First-principles data

the gas-phase reaction Sn(NMe2)3(OiPr) → Sn(NMe2)3 + OiPr was studied in PBE0-D3(BJ), where its r(Sn-O), leaving ligand, reactant geometry equals 1.970 angstrom, its total Wiberg-Mayer bond order to the leaving ligand equals 0.70, its relaxed force constant of the bond that breaks equals 293 N/m, its Bader charge of the leaving ligand in the reactant equals -0.64 e and its electronic dissociation energy to unrelaxed fragments equals 339 kJ mol⁻¹.